Calculated properties

rev-vdW-DF2 predicts that BaO3Pb2 (#8) has a density of 8.47 g/cm³ and an energy above competing phases of 87 meV/atom.

r2SCAN+rVV10 predicts that CsORb (#14) has a density of 4.95 g/cm³, an energy above competing phases of 10 meV/atom and a cohesive energy of 2.63 eV/atom.